Calculated properties

- Mn$_2$WO$_7$ (space group No. 15): r2SCAN+U+rVV10 formation energy -1.92 eV/atom